Computed values

compound & symmetry & case & method & result \\
\hline
rhombohedral ordered Mg0.2Cd0.8Te(11-20) surface & #160 & 9.2 Å film & PBEsol+D3 & electron affinity χ 3.6 eV \\
cubic PuZn2 & #227 & - & HSE & density of states within about 0.4 eV of the Fermi energy 0.896 states/eV per atom; spin polarisation near the Fermi level 44.78 %; highest spin magnetic moment among all atomic sites 5.137 Bohr magnetons \\